{"formula": "low-density amorphous InGaZnO4 (5.53 g/cm³)", "case": "O atom (bonded to 1 Ga and 2 Zn; 3.90 Å from the defect) at an O vacancy holding two H (charge +2; as one H on metal and a hydroxyl; the missing O was bonded to 4 In; nearest metals In at 2.3 Å, In at 2.3 Å, In at 2.3 Å, In at 2.6 Å and Ga at 3.6 Å)", "xc": "HSE06 on r2SCAN geometries", "remark": "such values missed their lab check; a learned potential made the glass", "NQCC C_Q for ¹⁷O [MHz]": 5.53}